Calculated properties

hybrid DFT (HSE06) gives a defect pair of Ca at the Hf position and C at the O position in baddeleyite-type HfO2 (lowest-energy structure taken separately for each charge) (remark: the pair may not be bound; the supercell may bias an open shell's anisotropy; not checked against measurements) a change in formation energy per unit tensile biaxial strain in the (001) plane for charge state -3 with the Fermi level at the valence band maximum of -370 meV/% and a linear coefficient of E_f(ε) for uniaxial stress in the [100] direction, ε > 0 in tension, charge state -3, ε_F at the VBM of -194 meV/%. rev-vdW-DF2 predicts that the reaction Ru(dmbd)(CO)3* + O* → Ru(dmbd)(CO)2* + CO2* on Ru(10-15) precovered with 5.9 O per nm² (1.69 nm² cell, dmbd: 2,3-dimethylbutadiene) (remark: the layer rearranges into a higher form than its reference, and a lower one may exist; the search may have missed a lower arrangement of the layer) has a ruthenium-carbon distance in the activated complex (bond being broken) of 2.15 Å, a r(C···O) of the newly forming bond in the transition structure of 1.73 Å, a magnitude of the TS imaginary frequency with the slab atoms held fixed of 389 cm⁻¹, a net atomic Bader charges summed over the adsorbate in the transition state of -1.38 e and a ZPE correction to the forward barrier of -0.01 eV. r²SCAN + T-matrix and Boltzmann transport gives Sb at the Zn position in ZnO (q = +2, S = 1/2, no electron-phonon scattering, defect density 1e20 cm⁻³, orientational average) (remark: this method missed its lab check on dopants that give free carriers; the defect's scattering is probably a little low; leaves out scattering by the defect's spin or reorientation) a phonon thermal conductivity at 200 K of 23.5 W/m-K, a phonon thermal conductivity at 400 K of 15.6 W/m-K and a phonon thermal conductivity at 600 K of 11.4 W/m-K. ωB97M-V/SMD//B3LYP-D4 predicts that the NH3-assisted oxidation by H2O2 in water of the Ge-Si bond in a GeH3-SiH3 cluster representing SiGe (3 more explicit waters, c(etchant) = 1 mol/L, etchant preassembled, oxidation in multiple steps) (remark: this method missed its lab check) has an electronic energy of the reactant complex relative to the isolated reactants of -22.6 kJ mol⁻¹, a ΔE_elec of TS1 (Si-O formation) vs. separated reactants of 0.5 kJ mol⁻¹, a bond-intact intermediate electronic energy relative to separated reactants of -8.5 kJ mol⁻¹, an electronic energy of the second transition state relative to the separated reactants (Ge-O forms, Ge-Si breaks, O-O breaks and H transfer) of 27.6 kJ/mol and a relative electronic energy of the product complex (separated reactants set to zero) of -452.6 kJ mol⁻¹. DFT (r2SCAN) predicts that an O atom (bonded to 3 Hf at 2.00 to 2.15 Å; 2.8 Å from the defect's centre; 3.1 Å into the amorphous HfO2 from the electrode's outer plane) at interstitial N (0.9 Å outside the electrode's outer plane) in a stack of Pt/a-HfO2/Pt junction with (111)-oriented electrodes (remark: one small model of the interface; the stack has a lower, rebuilt form) has a Bader charge on O in the ground state of -1.31 e and a number of screening electrons drawn onto the core-hole atom in states within roughly 1 eV of the Fermi energy of 0.00. hybrid DFT (HSE06) gives a defect pair of an O vacancy defect and Al at the Ge position in hexagonal GeO2 (lowest-energy structure taken separately for each charge) (remark: not checked against measurements) a trace of the relaxation volume tensor for q = +1, E_F at the VBM of -12.5 Å^3, a relaxation volume at charge +1, Fermi level at the bottom of the conduction band of -3.5 Å^3, a change in formation energy per unit tensile biaxial strain in the (001) plane for charge state +1 with the Fermi level at the valence band maximum of 78 meV/%, a dE_f/dε for uniaxial stress ∥ [100] (ε > 0 in tension, q = +1, E_F = E_VBM, min. over orientations) of -58 meV/% and a strain coefficient of the formation energy (tension positive) for uniaxial loading along [100] with free lateral relaxation, most positive over orientations, charge +1, Fermi level at E_V of 89 meV/%. DD-r²SCAN + one-dimensional multiphonon theory with HSE06 coupling predicts that a defect pair of an In vacancy defect and F at the O position in bixbyite In2O3 (Ia-3, cubic) (6-coordinate In site, mean In–O bond length 2.19 Å, spin-only moments 1 μB (charge -1) and 0 μB (charge -2)) (remark: one charge is never the lowest (negative U); the host also self-traps holes; from an extrapolated curve; other routes probably dominate; such values missed their lab check badly, and real capture can be far faster) has a direct multiphonon-emission cross section for valence-band hole capture at 300 K, q = -2 of 6.5e-17 cm². r²SCAN on r²SCAN+rVV10 geometries gives one Kr atom in GeSe2 in the amorphous state (at one cell's bottleneck, in a ring of 10 Ge and 10 Se atoms, centred 2.55 Å from the nearest atom of the undisturbed glass, closest contact Kr to Se 3.10 Å) (remark: not checked against measurements; a learned potential made the glass) an activation energy for permeation, from the gas phase to the top of the easiest path through the glass of 0.93 eV and an energy barrier for diffusion along the easiest path through the glass (highest point minus lowest-energy site) of 0.86 eV. DD-RSH-CAM predicts that P at the F position in rhombohedral YOF (R-3m, rhombohedral) (remark: the host's gap may be too wide) has a (4+/0) charge transition level above the VBM of 4.86 eV and a (4+/0) charge transition level below the CBM of 3.66 eV. HISS + one-dimensional multiphonon theory with HSE06 coupling gives a N vacancy defect in cubic BN (μ_tot(q = 0) = 1 μB, μ_tot(q = -1) = 0 μB) (remark: a lower electronic state was found; from an extrapolated curve; other routes probably dominate; such values missed their lab check badly, and real capture can be far faster) a direct multiphonon-emission cross section for valence-band hole capture at 300 K, q = -1 of 6.4e-24 cm². optB88-vdW//rev-vdW-DF2 predicts that the surface reaction NH3_ads → NH2_ads + H_ads on Mo(110) with 3.6 × 10¹⁴ cm⁻² of preadsorbed PF3 (cell cross-section 1.12 nm^2) (remark: not checked against measurements) has a reaction energy E_rxn, non-interacting separate adsorbates of -0.61 eV. RPBE ΔSCF on r²SCAN+rVV10 geometries gives a C atom (in C3H9Si; bonded to 3 H and Si; one of 3 alike) of the adsorbed product of the step SiMe3(NHSiMe3) → SiMe3* + NHSiMe3* on clean (100)-oriented TiN surface (at a coverage of 0.86/nm²) (remark: its lab check passed, but had no case like this; the program warned about the relaxation's electronic state; the product may have lower forms; the hole is probably overscreened in this small cell) an E_B(C 1s) (E_F = 0, calibrated to one experimental line) of 285.30 eV. hybrid DFT (HSE06) gives an interstitial Pt atom in cubic BAs (in the lowest-energy configuration along its migration path) (remark: not checked against measurements) a V_rel (q = 0) of 23.8 Å^3. hybrid DFT (HSE06) gives a defect pair of an O vacancy defect and Y at the Zr position in zircon (ZrSiO4) (lowest-energy structure taken separately for each charge) (remark: not checked against measurements) a lowest of the three principal elastic dipole components, charge +1, Fermi level pinned to the VBM (positive = lattice dilation) of 4.8 eV, a P_2 (principal elastic dipole components ordered P_1 ≤ P_2 ≤ P_3, positive = expansive), q = +1, E_F = E_VBM of 10.9 eV and a largest principal value of the elastic dipole tensor in charge state +1 with the Fermi level at the VBM (positive for lattice expansion) of 19.3 eV. hybrid DFT (HSE06) predicts that Br on F's site in rutile MgF2 (P42/mnm) has a Br–Mg nearest-neighbour bond length for charge +1 of 2.39 Å and an off-center displacement of Br (charge state +1) of 0.11 Å. LAK on r²SCAN geometries predicts that an O atom (bonded to 3 In and 1 Zn; 2.53 Å from the defect) at an O vacancy (charge +2; the missing O was bonded to 4 In; nearest metals In at 2.2 Å, In at 2.5 Å, In at 2.5 Å, In at 2.6 Å and In at 3.1 Å) in amorphous In-Ga-Zn oxide (In:Ga:Zn = 4:1:1) (remark: such values missed their lab check; a learned potential made the glass) has an electric quadrupole coupling constant C_Q of the O-17 nucleus of -3.34 MHz. r²SCAN+rVV10 on rev-vdW-DF2 geometries gives an ordered monolayer of the phosphonic acid C4H11O3P (R-PO(OH)2 → RPO3* + H2, R = butyl) on unfunctionalized NiAl(110) (Γ = 3.46 molecules nm⁻², 2/cell) (remark: this kind of calculation missed its lab check; such changes were mostly too negative; the molecules pull a cation off the surface, and may etch it) a work function change upon coating of -1.85 eV. RPBE on rescaled r²SCAN geometries predicts that an isolated 0.5 nm thick (100) slab of cubic Al2Sc (Fd-3m, cubic) (atomic layers: 5, termination: Al on both faces) (remark: not checked against measurements) has a per-atom excess energy E_exc vs. bulk (0 K, extra atoms vs. Al metal) of 0.515 eV/atom and a surface energy per nominal area at 0 K (excess atoms referenced to Al metal) of 1.13 J/m². HSE06 ΔSCF on r²SCAN geometries predicts that a metal with a share of the trapped electrons at an O vacancy (charge 0) in amorphous InGaZnO4 (cooled at 3 K/ps) (remark: not checked against measurements; a learned potential made the glass; some sites may ionize in a larger cell; some sites include a lasting rearrangement of the glass) has an average In 3d binding energy shift for 22 sites occupied by In, with respect to the In average in the defect-free film of -0.36 eV, a lowest In 3d binding energy shift among 22 In sites with respect to the In average in the defect-free film of -0.91 eV, an In 3d core-level shift (CLS) from the mean In 3d BE of the defect-free film, maximum across the 22 sites that are In of 0.27 eV, a 1σ spread of the In 3d core-level binding-energy shift over 22 sites where that atom is In of 0.33 eV, a mean In 3d binding energy of the 4 sites bound to 3 O minus that of all In atoms in the defect-free film of -0.23 eV and a mean In 3d binding energy of the 9 sites bound to 4 O minus that of all In atoms in the defect-free film of -0.35 eV. HSE06 on r²SCAN geometries gives a Zn atom (neighbours O at 1.85, 1.92 and 1.95 Å; nearest metal Ga at 2.64 Å; 2.34 Å from the defect) at an O vacancy (charge +2; the missing O was bonded to 1 Ga and 3 Zn; nearest metals Ga at 2.1 Å, Zn at 2.2 Å, Zn at 2.3 Å, Zn at 2.4 Å and Zn at 3.7 Å) in amorphous Ga-Zn oxide (Ga:Zn = 1:1) (remark: such values missed their lab check; a learned potential made the glass) a ⁶⁷Zn NQCC (C_Q) of 49.6 MHz and an asymmetry parameter η of the electric field gradient tensor of 0.72. DFT (PBEsol) gives a single Mo adatom on the Al(111) surface alloy with 25 at.% Mn in the outermost layer (remark: the same calculation in r2SCAN+rVV10 missed its lab check on metal adatoms; the added element's arrangement is assumed; one such structure, met by chance) a ΔE_ads relative to the free atom, after incorporation into or rearrangement of the surface of -6.630 eV. hybrid DFT (HSE06) gives Mn at the La position in hexagonal La2O3 (charge +1, spin 3/2, about Cs symmetry, nucleus: O with 1 Mn at 1.76 Å and 3 La at 2.41 to 2.44 Å, 1.76 Å from the atom with the most spin) (remark: this charge is never the stable one) a ¹⁷O HFC principal value A_ii (lowest in magnitude) of -7.95 MHz, a principal component of A(¹⁷O) with the second-largest magnitude of -9.60 MHz, a largest-magnitude principal value of the ¹⁷O hyperfine tensor of 12.8 MHz and a core correction A_1c to the ¹⁷O Fermi-contact hyperfine coupling of 0.03 MHz. r²SCAN+rVV10 gives antipolar orthorhombic Pbca Hf0.5Zr0.5O2 with a barium cation fraction of 3.12% and a compensating oxygen-vacancy concentration of 1.56% of O sites (epitaxially strained to the (001) plane of the polar phase at -1% biaxial strain, in its own lowest-energy orientation, single Zr16Hf15BaO63 SQS) a cell volume normalized per cation site of 33.36 Å^3 and a mean of the two in-plane normal stresses (positive in tension) of -3.0 GPa. hybrid DFT (HSE06) predicts that O on N's site next to Ti on Al's site in wurtzite AlN (P63mc) (charge 0, spin 1, about Cs symmetry, nucleus: N with 3 Al at 1.85 to 1.86 Å and 1 Ti at 2.14 Å, 2.14 Å from the atom with the most spin) has a PAW-sphere p spin population of the atom of -0.002 electrons. r²SCAN+rVV10//rev-vdW-DF2 predicts that Ti(N(CH3)2)2Cl2 adsorbed on Al-terminated γ-TiAl(110) precovered with 6.6 H per nm² (cell cross-section 1.37 nm^2) (remark: the same calculation in rev-vdW-DF2 missed its lab check on clean surfaces; the energy of spin polarization is rev-vdW-DF2's; the layer rearranges into a lower form than its reference; the slab's lower magnetic state isn't used) has an adsorption energy (negative values indicate binding) of -2.85 eV and an adsorption energy relative to that on the clean surface (positive = destabilized) of -0.34 eV. HSE06 on r²SCAN geometries gives an O atom (bonded to 3 Ga and 1 Zn at 1.90 to 2.13 Å) in a-Ga-Zn-O (cation ratio Ga:Zn = 5:1) (pristine structure from quench run 7) (remark: such values missed their lab check; a learned potential made the glass; the sign means little, as η is near 1) an electric quadrupole coupling constant C_Q of the O-17 nucleus of -2.40 MHz. DFT (r2SCAN) gives a defect pair of Ti at the Hf position and N at the O position in HfZrO4 (Pc, monoclinic) (ordered alloy, lowest-energy configuration for each charge state) (remark: not checked against measurements) a (3+/+) charge transition level above the VBM of 1.18 eV, a pressure dependence of the (+3/+1) level above E_V, d(E_T − E_V)/dP of -7 meV/GPa and a pressure coefficient of the depth of the (+3/+1) charge transition level below the conduction band edge of 20 meV/GPa. ωB97M-V//ωB97X-D3(BJ) predicts that the bound adduct of Zr(N(CH3)2)4 and H that precedes the gas-phase abstraction to Zr(CH3NCH2)(N(CH3)2)3 + H2 (spin doublet) (remark: not checked against measurements) has a H − H(separated reactants) at 298 K of -38.0 kJ mol⁻¹. rev-vdW-DF2 predicts that CdBr2 in the solid state (layered structure, space group R-3m, 1 formula unit per primitive cell) (remark: the volume may be wrong, to judge by measurements) has a density ρ of 5.129 g/cm3, a lattice constant a of 4.021 Å, a lattice constant c of 18.880 Å and a lowest zone-centre optical phonon wavenumber of 73 cm⁻¹. LC-ωPBE-D3(BJ)/SMD//B3LYP-D4 with no outer waters and a literature proton hydration energy gives the aqueous-phase deprotonation step [Mn(C4H4O6)(H2O)3] → [Mn(C4H3O6)(H2O)3]⁻ + H⁺ (ligand, in any protonation state: L-tartrate) (remark: the same calculation in ωB97M-V/SMD missed its lab check; the method's mean absolute error on like measurements is 4.1 log units) a negative base-10 logarithm of the acid dissociation constant at 25 °C of 14.0. DFT (r2SCAN) gives an In atom (bonded to 6 O; to 5 O without the defect; 2.52 Å from the defect) at interstitial H (charge -1; as a hydroxyl; nearest metals Zn at 2.2 Å, In at 2.5 Å, Zn at 2.5 Å, Zn at 2.6 Å and Zn at 2.7 Å) in amorphous In-Zn oxide (In:Zn = 1:2) (remark: such values missed their lab check, which had only other elements; a learned potential made the glass; it may ionize in a larger cell; metals trap two of the electrons, and in HSE06 such forms are almost never as stable as charge +1; includes a lasting rearrangement of the glass) a C_Q(¹¹⁵In) of -152 MHz and an asymmetry parameter η of the electric field gradient tensor of 0.75. rev-vdW-DF2 predicts that solid Cr(C13H14)(CO)3 (C13H14 has SMILES C=CCC1=C(C)Cc2ccccc21) (molecular crystal, space group P21/c, 4 formula units per primitive cell) (remark: this method missed its lab check on differences between like compounds; this functional's sublimation energies depend on the pseudopotentials) has a static energy of sublimation ΔE_sub, phonons and molecular vibrations excluded of 128.6 kJ mol⁻¹, a heat of sublimation at 298 K (approximated as static energy − 2RT) of 123.6 kJ mol⁻¹, a cohesive energy of the crystal relative to unrelaxed molecules of 133.1 kJ mol⁻¹ and a ΔE_intra (crystal conformation → relaxed gas-phase conformation) of -4.5 kJ mol⁻¹.